First-principles data

Q: What does GGA-PBE give for the (001) surface of ε-Ti2N [P42/mnm] (6.1 Å film)?
A: The surface energy γ is 2.63 J/m².

Q: What does MACE-MPA-0 (machine-learned potential) give for Hg3Li (0001) [No. 194] (t_film = 4.8 Å)?
A: The surface energy γ is 0.31 J/m².